Formula, Symmetry, Case, Method, Remark, net spin moment [μB per atom]
D022 VAl3 (100) surface, -, 5.6 Å slab, DFT (PBEsol), -, 0.1
Cs2MgTiBr6, P-3m1, -, optB88-vdW, -, 0.2
D019 Fe3Ga (0001) surface, P6_3/mmc, 6.2 Å slab, DFT (PBE), -, 1.7
ramsdellite MnO2 (100) surface, -, 18.1 Å slab, DFT (LDA), not the ground state, 1.0
CrAu4, I4/m, -, DFT (PBE), -, 0.8
Ta, -, "slab model of the (110) surface, approx. thickness 9 Å, Ti instead of the outermost Ta", DFT (PBEsol), -, 0.5
monoclinic Mn2V2O7 (manganese vanadium oxide), C2/m, "(110) slab, 15.0 Å slab", PBE+U, -, 0.9
tetragonal TiNbO4 (titanium niobium oxide), I-4m2, "(100) slab, 5.9 Å slab", DFT (PBEsol), -, 0.1
intermetallic CoFe, -, "slab model of the (010) surface, ~10 Å thick ({110} of the parent cubic lattice), outermost Fe replaced by Cu", PW91, -, 1.6
rhombohedral intermetallic CoAl3 (11-20) surface, R-3m, 4.2 Å slab, DFT (r2SCAN), -, 0.4
monoclinic VSn2S3Se3, Cm, -, r2SCAN+rVV10, -, 0.1
orthorhombic NiGaS2Br2, Pmm2, -, DFT (r2SCAN), doubtful, 0.0